Calculated properties

| compound | symmetry | case | theory | remark | result |
|---|---|---|---|---|---|
| bare Ni(111) | - | ordered monolayer of the thiol C12H23F3S (R-SH → RS* + ½ H2, R = 12,12,12-trifluorododecyl), 3.21 molecules per nm², 1 per cell | rev-vdW-DF2 | not checked against measurements; uncertain by about 0.2 μB | spin moment change Δms of the FM slab on coating -0.7 μB per molecule |
| GaN(0001), with three F for every four top Ga atoms, after replacing 1.0 N per nm² by 3 F each | - | 1.05 nm² cell | r2SCAN+rVV10 | a rebuilt layer, which a real surface needn't reach; the polar slab has an unscreened field | number of severed backbonds in the slab cell 1 |
| reaction Ni(acac)2* → Ni(acac)* + acac* on Ni/Si-terminated NiSi(111) precovered with 5.2 Cl per nm² | - | 1.54 nm² cell, acac: acetylacetonate | RPBE//rev-vdW-DF2 | the layer rearranges into a higher form than its reference, and a lower one may exist; the search may have missed a lower arrangement of the layer; a lower path may have been missed; any barrier to entering the layer is left out; the saddle is mainly another motion than the bond's breaking; DFT didn't follow the whole path | transition-state energy relative to the gas-phase reactant 2.03 eV |
| Si-terminated C49-TiSi2(021) with subsurface interstitial F | - | axes a < c < b, the most weakly bound atom of an adsorbed layer of 9.8 F atoms/nm² (8 per cell), with the others left on the surface, most stable site up to 2.37 Å deep | rev-vdW-DF2 | the real surface would probably be partly covered by its own adatoms; a host atom moved far off its site; metastable, as a structure with a displaced host atom lies lower | maximum displacement d_max of any host atom in response to all F in the supercell 1.61 Å; lattice distortion energy of the host per cell, induced by all F atoms together 6.47 eV |
| amorphous Ga-Zn mixed oxide with a molar Ga-to-Zn ratio of 1:1 | - | Zn atom (neighbours O at 1.92, 1.95, 2.02 and 2.11 Å; nearest metal Ga at 2.83 Å; 3.29 Å from the defect) at an O vacancy (charge +2; the missing O was bonded to 3 Ga; nearest metals Ga at 1.8 Å, Ga at 1.8 Å, Ga at 2.3 Å, Zn at 3.3 Å and Zn at 3.4 Å) | r2SCAN ΔSCF | not checked against measurements; a learned potential made the glass; includes a lasting rearrangement of the glass; without the cell's charged background, about 0.2 eV higher per unit of positive charge | Zn 2p chemical shift in binding energy, referenced to the average of all Zn sites in the defect-free film 0.49 eV |
| 4H-SiC | P63mc | Cl on C's site next to interstitial N, 4H polytype, charge -1, spin 1/2, on the hexagonal site of C, about Cs symmetry, nucleus: C with 4 Si at 1.85 to 1.89 Å, 4.27 Å from the atom with the most spin, mean of 2 alike | DD-PBE0 on HSE06 geometries | - | A_iso(¹³C) 14.6 MHz; dipolar ¹³C hyperfine coupling constant T (A∥ = a_iso + 2T) 0.81 MHz; site spin magnetisation (Voronoi-cell integration) 0.010 electrons |
| bare Ti(0001) | - | reaction H2 → H* + H* (dissociative adsorption), 1.19 nm² cell | r2SCAN+rVV10 | may bind too weakly, as it quenches the slab's magnetism in r2SCAN+rVV10; r2SCAN+rVV10's magnetism here may be an artefact | zero-point correction to E_ads before reaction 0.07 eV |
| BH adlayer on the Ir(100) surface | - | A = 1.19 nm² | RPBE//rev-vdW-DF2 | - | average formation energy per adsorbate at a coverage of 0.8 nm⁻², relative to gas-phase BH3 and H2 -2.34 eV; average formation energy per adsorbate at a coverage of 2.5 nm⁻², relative to gas-phase BH3 and H2 -2.35 eV; average formation energy per adsorbate at a coverage of 5.0 nm⁻², relative to gas-phase BH3 and H2 -2.35 eV; average formation energy per adsorbate at a coverage of 7.6 nm⁻², relative to gas-phase BH3 and H2 -2.26 eV; average formation energy per adsorbate at a coverage of 10.1 nm⁻², relative to gas-phase BH3 and H2 -2.09 eV; average formation energy per adsorbate at a coverage of 13.4 nm⁻², relative to gas-phase BH3 and H2 -1.94 eV |
| bond scission CH3CH(CH3)OH(a) → CH3CH(CH3)O(a) + H(a) on Mo(110) with an ethylbenzene adlayer of 1.7 molecules/nm² | - | 1.75 nm² cell, PhEt: ethylbenzene | harmonic transition-state theory on optB88-vdW//rev-vdW-DF2 | the same calculation in rev-vdW-DF2 missed its lab check on clean surfaces' barriers; the search may have missed a lower arrangement of the layer; any barrier to entering the layer is left out; may be too fast, as any rise to the separated fragments isn't counted | log10(sr) at 300 °C, with sr the reactive sticking coefficient without blocking by the layer 0.0 |
| a single Cr adatom on monolayer 1T-HfS2 | - | - | rev-vdW-DF2 | the same calculation in r2SCAN+rVV10 missed its lab check on barriers; a closer site of lower spin may have been missed | lowest-barrier direction's hop activation energy 0.644 eV |
| the reaction Cu(hfac)(vtms)* → Cu(hfac)* + vtms* on Al-terminated θ-CuAl2(001) precovered with 1.6 CH3CH(CH2)CH3 per nm² | - | 1.83 nm² cell, hfac: hexafluoroacetylacetonate, vtms: vinyltrimethylsilane, SiC5H12 | harmonic transition-state theory on rev-vdW-DF2 | this method missed its lab check on clean surfaces' barriers; the layer has a lower arrangement that the search missed; the barrier may be too high, as the path starts above the reactants' lowest state; the saddle has no imaginary mode on a rigid slab; the layer rearranges into a lower form than its reference; may be too fast, as any rise to the separated fragments isn't counted | log10 of the forward rate constant in s⁻¹ at 200 °C 2.9; log10 of the forward rate constant in s⁻¹ at 300 °C 4.8; log10 of the forward rate constant in s⁻¹ at 400 °C 6.1; log10(sr) at 300 °C, with sr the reactive sticking coefficient without blocking by the layer 0.0 |
| stibnite Sb2S3 | Pnma | interstitial O, with the pure elements as reservoirs | r2SCAN+rVV10 with HSE06 band edges | a lower state may be missing; not checked against measurements | defect formation energy at mid-gap -1.14 eV; thermodynamically stable charge state at EF = E_VBM + Eg/2 -2 e |
| aqueous oxidation of the Si-Si bond of Si(OH)3-SiH2PH2 (a cluster model of phosphorus-doped silicon) by HO2⁻ | - | 1 M etchant, +3 explicit H2O, multi-step oxidation | r2SCAN-D4/SMD//B3LYP-D4 | this method missed its lab check | Gibbs free energy of activation ΔG‡ at 25 °C for the greatest climb from the reactants or any previously reached minimum 40.6 kJ mol⁻¹; log10 of the reaction rate per bond in 1/s from the Eyring equation at 25 °C with 1 M etchant 5.7 |
| HfO2/SiO2/(110) Si heterostructure | - | O atom (bonded to 2 Si at 1.62 Å with an angle of 138°; 3.3 Å from the defect's centre; 0.3 Å into the amorphous HfO2 from the SiO2/HfO2 interface nearest the channel's lower face) at interstitial H (charge +1; 1.2 Å into the amorphous HfO2 from the SiO2/HfO2 interface nearest the channel's lower face) in a stack | HSE06 hybrid DFT | one small model of the interface | ground-state intrinsic atomic orbital charge q_IAO of O -0.92 e |
| gas-phase reaction Zn(C2H5)2 → Zn(C2H5) + C2H5 | - | - | rev-vdW-DF2//PBE0-D3(BJ) | not checked against measurements | molar enthalpy of reaction at 298 K 255.0 kJ mol⁻¹ |
| alpha-Al2O3 | R-3c | Si on Al's site next to interstitial O, charge 0, spin 1/2, about C1 symmetry, nucleus: O with 4 Al at 1.86 to 1.98 Å, 4.04 Å from the atom with the most spin | HSE06 hybrid DFT | this charge is never the stable one | ¹⁷O principal hyperfine coupling constant (smallest in magnitude) -14.1 MHz; oxygen-17 hyperfine interaction tensor eigenvalue with the middle absolute value -14.1 MHz; ¹⁷O A-tensor eigenvalue of largest magnitude -29.6 MHz; core contribution to the ¹⁷O Fermi contact term 3.79 MHz |